Formula, Symmetry, System, Method, Remark, Result
amorphous HfO₂ surface bearing 6.7 OH groups per nm², -, "reaction O-H* + MoF6 → O-MoF5* + HF (with that O pulled off the surface), simulation cell cross-section 1.19 nm²", rev-vdW-DF2//r²SCAN+rVV10, r2SCAN+rVV10 missed its lab check on barriers; a higher saddle may lie on the way; a lower path may exist; includes a rearrangement of the surface; one patch of a glass that a learned potential made; other bonds change too, activation barrier (from the adsorbed state) 0.92 eV
Mo(110)/a-SiO₂/Mo(110) MIM structure with 1.8 added oxygen atoms per nm², -, Si atom (bonded to 2 O at 1.66 to 1.70 Å and 3 Mo at 2.63 to 2.80 Å; 3.3 Å from the defect's centre; 2.4 Å into the amorphous SiO2 from the electrode's outer plane) at Cl on O's site (2.0 Å into the amorphous SiO2 from the electrode's outer plane) in a stack, LAK ΔSCF on r²SCAN geometries, "atoms' shifts narrowly missed their lab check; one small model of the interface; the stack has a lower, rebuilt form; includes a wider rearrangement of the stack; atoms move off their sites; the oxide's binding energies are probably too high", "core-level Si 2p binding energy (from the Fermi level, calibrated to one measured line) 100.64 eV"
bond scission of adsorbed CH₃Cl that gives CH₃* and Cl* on molybdenum (321), -, -, RPBE//rev-vdW-DF2, -, activation barrier from the adsorbed reactant 0.27 eV; energy of the transition state relative to the gas-phase reactant 0.01 eV
fluorinated α-Al₂O₃(0001) with 15.3 F/nm², -, "ligand transfer F* + Si(CH3)3(NMe2) → NMe2* + SiF(CH3)3, which hands NMe2 to a top Al atom (originally bonded to 3 O and 3 F), 1.37 nm^2 surface supercell", RPBE//r²SCAN+rVV10, not checked against measurements, "adsorption energy before reaction (negative if bound) 0.32 eV; reaction energy (from the separated reactants to the separated products, in the surface's lowest form found) 1.57 eV"
polar o-phase (Pca21) ZrO₂ (101) film with 8 layers of metal ions and vacuum on both sides, -, "polarization axis c, -3% applied biaxial strain, 1 OH⁻ bound to the positively poled surface and as many H⁺ to the negatively poled one per 35 Å² cell", r²SCAN+rVV10, not checked against measurements, change from the bulk in the spacing between cation layers 1 and 2 (counted from the polarization's positive face) -7.5 %; change from the bulk in the spacing between cation layers 2 and 3 (counted from the polarization's positive face) -1.5 %; change from the bulk in the spacing between cation layers 3 and 4 (counted from the polarization's positive face) 0.1 %; change from the bulk in the spacing between cation layers 4 and 5 (counted from the polarization's positive face) 0.1 %; change from the bulk in the spacing between cation layers 5 and 6 (counted from the polarization's positive face) -1.2 %; change from the bulk in the spacing between cation layers 6 and 7 (counted from the polarization's positive face) 4.1 %
HZO (HfZrO₄), "Pc, no. 7", "Co_Hf center, N↑ − N↓ equivalent to 4 μB at q = -1 and 3 μB at q = -2", r²SCAN, "a real capture probably passes through an excited state; the host also self-traps holes; from an extrapolated curve; such barriers missed their lab check, and real ones can be far lower", classical capture barrier from the configuration-coordinate curves (hole capture at charge -2) 0.23 eV
aqueous complex formation ([Pt(H₂O)₄]^2+ + C₆H₄N₃^- = [Pt(C₆H₅N₃)(OH)(H₂O)₂]^+ + H₂O), -, "ligand, in any protonation state: benzotriazole", ωB97M-V/C-PCM//B3LYP-D4 with no outer waters, the same calculation in ωB97M-V/SMD missed its lab check, log10 of the binding constant at 25 °C 31.2
the reaction WH(Cp)* → WH* + (Cp)* on W(110), -, -, RPBE//rev-vdW-DF2, this method puts whole depositions too far uphill, reaction energy (each species adsorbed separately) 0.90 eV
gas-phase ion-pair formation e⁻ + Al(NMe2)2 → Al(NMe2)⁺ + NMe2⁻ + e⁻, -, -, r²SCAN-D4//ωB97X-D3(BJ), not checked against measurements, thermochemical threshold energy at 0 K 9.37 eV
cleavage of the Si–Si bond in the Si cluster model SiH₂(OH)-SiH₂SiH₃ by aqueous OH⁻, -, "microsolvated by 3 extra waters, 1 mol/L etchant, associative route", ωB97M-V/SMD//B3LYP-D4, "this method missed its lab check; in ωB97M-V/SMD it lies below a neighboring minimum, so is no barrier from that side", "Gibbs energy of the second transition state relative to the separated reactants (Si-Si breaks, 25 °C) 9.3 kJ/mol"
one Pd atom on free-standing monolayer h-BN with a four-atom hole (one N and its three neighbours) whose 6 rim atoms each carry one H, -, "where it lands, in a periodic sheet of 74 atoms", r²SCAN+rVV10, -, highest filled level relative to the vacuum (on the atom's side) -4.76 eV; lowest empty level relative to the vacuum (on the atom's side) -2.71 eV
the gas-phase dissociative ionization e⁻ + AsH2(NEt2) → AsH2⁺ + NEt2 + 2 e⁻, -, -, r²SCAN-D4//ωB97X-D3(BJ), not checked against measurements, thermochemical threshold energy at 0 K 11.62 eV
InGaZnO₄ (amorphous), -, "O atom (bonded to 1 In and 2 Zn at 1.92 to 2.04 Å), melt-quench model no. 7, without defects", r²SCAN with semicore states, such values missed their lab check; a learned potential made the glass, quadrupole coupling C_Q of ¹⁷O 5.77 MHz
3C-silicon carbide, -, vanadium dopant on a Si site, HSE06, -, "distance from the V atom to its nearest neighbour, C (charge 0) 1.96 Å; displacement of the V atom from the lattice site (charge 0) 0.00 Å; distance from the V atom to its nearest neighbour, C (charge -1) 2.02 Å; displacement of the V atom from the lattice site (charge -1) 0.00 Å"
titanium carbide (TiC), "Fm-3m, no. 225", "B bound to the Ti vacancy, B with 4 C in its coordination shell, host C pushed out of the lattice sites", r²SCAN, "not checked against measurements; the lone vacancy reconstructs, with host C displaced off the lattice sites", "binding energy of interstitial B to the vacancy (positive if they attract, without zero-point energy) 3.07 eV; binding energy of interstitial B to the vacancy (positive if they attract, with zero-point energy) 3.08 eV"
β-ZrF₄ (-111) facet, -, "reaction Zr* + 4 F* + HI(g) → Zr vacancy + ZrF3I(g) + HF(g) at a top Zr atom (originally bonded to 6 F), 1.80 nm^2 surface supercell", rev-vdW-DF2//r²SCAN+rVV10, r2SCAN+rVV10 missed its lab check on which materials etch, overall reaction energy per atom removed 2.39 eV
bond-breaking step CH₃OH* → CH₃O* + hydrogen adatom on rhodium (111) with a preadsorbed CH₂CHCH₂ density of 3.0 nm⁻², -, cell cross-section 1.01 nm^2, harmonic transition-state theory on r²SCAN+rVV10//rev-vdW-DF2, the same calculation in rev-vdW-DF2 missed its lab check on clean surfaces' barriers; the slab's lower magnetic state isn't used, "log10 of the forward rate constant in s⁻¹ (200 °C) 6.8; log10 of the forward rate constant in s⁻¹ (300 °C) 7.6; log10 of the forward rate constant in s⁻¹ (400 °C) 8.2; log10 of the backward rate constant in s⁻¹ (300 °C, per site at unit coverages) 5.5"
amorphous Si-O-C network in which 9% of the atoms are C and none are H (model stoichiometry Si₄₂C₁₀O₆₄), -, "reaction Si-C + HF → Si-F + H-C of one molecule with one Si-C bond, at one 1.89 Å bond picked as typical, with the attacked Si bonded to 3 O and 1 C, and the leaving C to 4 Si at angles of 107°, 114° and 117° to the bond, with the molecule beside it, before it reacts", r²SCAN+rVV10, the glass is a bond-switching model, Bader charge of the attacked Si 3.14 e; Bader charge of the leaving C -2.73 e; Bader charge of the molecule's F -0.80 e; Bader charge of the transferred H 0.76 e
wurtzite gallium nitride, -, "Nᵢ center, Cs-symmetric defect, net charge 0", PBEsol at r²SCAN's lattice, -, bond length N-N (at the defect) 1.348 Å
zincblende gallium arsenide, -, Ba_Ga center, r²SCAN with HSE06 band edges, such peaks were too low in GaN; this method missed its lab check on levels, emission peak if radiative (electron capture at charge 0) 0.37 eV
electron-attachment-induced fragmentation of vapor-phase GeOI₂ into GeOI⁻ and neutral I, -, -, CCSD(T)//ωB97X-D3(BJ), not checked against measurements, thermochemical threshold energy at 0 K -1.53 eV
silver adatom on a free-standing trigonal-prismatic (2H) WS₂ monolayer, -, -, rev-vdW-DF2, not checked against measurements, binding energy of the free neutral atom to the sheet (positive if bound) 0.58 eV
Si–Si bond-breaking reaction in H2O solution between the F⁻ anion and an edge SiH₂-Si unit of the H-saturated Si10 cage representing a silicon (100) facet, -, "3 additional explicit H₂O, etchant at 1 mol L⁻¹, alternative pathway (direct, no adduct) rather than the lowest found", ωB97M-V/SMD//B3LYP-D4, "this method missed its lab check; rough, as a constrained structure stands in for a saddle", Gibbs energy barrier at 25 °C (largest rise from the reactants or any minimum reached first) 95.4 kJ/mol
"Si(100)-(2×1), with one Cl on each dimer atom", -, "B2H6 adsorbed, 1.18 nm² cell", transition-state theory on optB88-vdW//r²SCAN+rVV10, not checked against measurements, log10 of the rate constant of molecular desorption in s⁻¹ (150 °C) 12.4; log10 of the rate constant of molecular desorption in s⁻¹ (250 °C) 12.8; log10 of the rate constant of molecular desorption in s⁻¹ (350 °C) 13.0; log10 of the rate constant of molecular desorption in s⁻¹ (450 °C) 13.1